Simulation summary

| compound | space group | case | method | remark | result |
|---|---|---|---|---|---|
| Ni3Au | I4/mmm | lattice fixed to that of Ni3Cu | HSE12s | doubtful: the run may have ended in a false, metastable or unconverged electronic or spin state | density of states within about 0.2 eV of the Fermi level 0.271 states/eV per atom; spin polarisation near the Fermi level -38.31 %; largest spin moment on one atom 0.971 μB |
| GdCoAl2 | Cmmm | - | optPBE-vdW | - | density of states within about 0.2 eV of the Fermi level 0.736 states/eV per atom; spin polarisation near the Fermi level 0.36 %; largest spin moment on one atom 6.796 μB |
| CaRhSe3 | Cmcm | - | r²SCAN | - | density of states within about 0.2 eV of the Fermi level 0.504 states/eV per atom |
| TiMnSe8 | P422 | - | HSE | - | density of states within about 0.2 eV of the Fermi level 0.105 states/eV per atom |
| W2GaC | R-3m | - | GGA-PBEsol | - | density of states within about 0.2 eV of the Fermi level 0.863 states/eV per atom; mean Fermi velocity 3.898 10⁵ m/s |
| Hf4NbN4 | I4/m | - | DFT-LDA | - | density of states within about 0.2 eV of the Fermi level 0.338 states/eV per atom |
| PtGeO2 | P4/nmm | - | TASK | - | density of states within about 0.2 eV of the Fermi level 0.600 states/eV per atom |
| RuPd3Ge4 | Pm | - | r²SCAN | - | density of states within about 0.2 eV of the Fermi level 0.336 states/eV per atom |
| TiCrIr6 | P4/mmm | - | GGA-PBEsol | - | density of states within about 0.2 eV of the Fermi level 0.700 states/eV per atom; spin polarisation near the Fermi level 27.87 %; largest spin moment on one atom 0.827 μB; magnetocrystalline anisotropy (positive for an easy axis) -0.094 meV/atom; magnetocrystalline anisotropy per volume (positive for an easy axis) -1.095 MJ/m³; orbital moment of the most magnetic element 0.014 μB |
| Li5IrO4 | C2/m | - | GGA-PBEsol | - | density of states within about 0.2 eV of the Fermi level 0.438 states/eV per atom; spin polarisation near the Fermi level -98.33 % |
| FeRh2In3 | P4/mmm | - | HSE | not the ground state | density of states within about 0.2 eV of the Fermi level 0.285 states/eV per atom; spin polarisation near the Fermi level 1.57 %; largest spin moment on one atom 2.754 μB |
| AuSi4Sb2 | C2/m | biaxially strained by +2% in the (001) plane | HISS | - | density of states within about 0.2 eV of the Fermi level 0.250 states/eV per atom; energy relative to the unstrained cell 8.611 meV/atom; mean in-plane stress, positive in tension 2.987 GPa |
| PbCu2O3 | Cmmm | - | HISS | - | density of states within about 0.2 eV of the Fermi level 0.225 states/eV per atom |
| NbSe | P-6m2 | - | HSE | - | density of states within about 0.2 eV of the Fermi level 0.538 states/eV per atom; mean Fermi velocity 6.443 10⁵ m/s |
| NiAgGa4 | P4/mmm | -2% uniaxial strain along [001] | DFT-LDA | - | density of states within about 0.2 eV of the Fermi level 0.349 states/eV per atom |
| MnFeSe2 | P-4m2 | +1.5% uniaxial strain along [001] | HSE06+D3(BJ) | - | density of states within about 0.2 eV of the Fermi level 0.230 states/eV per atom; spin polarisation near the Fermi level 86.89 %; largest spin moment on one atom 3.971 μB |
| CaPt2AlSi | P4/nmm | - | r²SCAN | - | density of states within about 0.2 eV of the Fermi level 0.535 states/eV per atom; shear modulus (Hill average) 22.49 GPa; Young's modulus (Hill average) 63.72 GPa; elastic constant C11 160.5 GPa; elastic constant C12 90.02 GPa; elastic constant C13 117.8 GPa |
| Ni2Mo2AgCu3 | P4mm | - | r²SCAN | - | density of states within about 0.2 eV of the Fermi level 0.709 states/eV per atom |
| CaNi3Si2 | P6/mmm | - | HSE | - | density of states within about 0.2 eV of the Fermi level 0.431 states/eV per atom |
| Zr2Ir2SnAl | P-6m2 | - | HSE | - | density of states within about 0.2 eV of the Fermi level 0.427 states/eV per atom |
| Ta6FeAlGa | P-6 | -0.5% uniaxial strain along [0001] | BEEF-vdW | - | density of states within about 0.2 eV of the Fermi level 0.610 states/eV per atom |
| Fe7Ni2 | P-3m1 | +3.6% biaxial strain in the (0001) plane, other dimensions held | rVV10 | - | density of states within about 0.2 eV of the Fermi level 1.109 states/eV per atom; spin polarisation near the Fermi level -68.61 %; largest spin moment on one atom 2.783 μB; magnetocrystalline anisotropy (positive for an easy axis) -0.021 meV/atom; magnetocrystalline anisotropy per volume (positive for an easy axis) -0.265 MJ/m³; orbital moment of the most magnetic element 0.064 μB |
| NbPdNi2Si4 | Pm | lattice fixed to that of HfPdNi2Si4 | DFT-LDA | - | density of states within about 0.2 eV of the Fermi level 0.377 states/eV per atom |
| MnNiS2 | P-4m2 | - | r²SCAN | - | density of states within about 0.2 eV of the Fermi level 0.481 states/eV per atom; mean Fermi velocity 3.370 10⁵ m/s |
| Mn2Li3Au3 | Pmmm | - | DFT-LDA | not the ground state | density of states within about 0.2 eV of the Fermi level 0.596 states/eV per atom; spin polarisation near the Fermi level -52.09 %; largest spin moment on one atom 3.604 μB |
| CoPd2PtTe6 | R-3 | - | HSE12s | - | density of states within about 0.2 eV of the Fermi level 0.338 states/eV per atom |
| SrIr2B2 | Fddd | - | HSE | - | density of states within about 0.2 eV of the Fermi level 0.102 states/eV per atom |
| Zr2Au2C | R-3m | lattice fixed to that of Ti2Au2C | HSE | - | density of states within about 0.2 eV of the Fermi level 0.318 states/eV per atom; shear modulus (Hill average) 93.97 GPa; Young's modulus (Hill average) 252.9 GPa; elastic constant C11 361.1 GPa; elastic constant C12 187.4 GPa; elastic constant C13 230.7 GPa |
| Ir2Ni | P-3m1 | -1.5% biaxial strain in the (11-20) plane | N12 | - | density of states within about 0.2 eV of the Fermi level 1.231 states/eV per atom; mean Fermi velocity 4.129 10⁵ m/s; energy relative to the unstrained cell 11.97 meV/atom; mean in-plane stress, positive in tension -9.764 GPa |
| ZrAl3-type Pd3In | I4/mmm | +1% biaxial strain in the (001) plane | DFT-LDA | doubtful: the average over energy may be far from the value at the Fermi level itself, and can even change the other way | density of states within about 0.2 eV of the Fermi level 0.417 states/eV per atom |
| Ta6Mo | I4/mmm | -4.5% biaxial strain in the (110) plane | GGA-PBEsol | - | density of states within about 0.2 eV of the Fermi level 1.119 states/eV per atom; energy relative to the unstrained cell 74.61 meV/atom; mean in-plane stress, positive in tension -16.29 GPa |
| Hg2ZnTe3 | I4/mmm | - | HSEsol | - | density of states within about 0.2 eV of the Fermi level 0.357 states/eV per atom |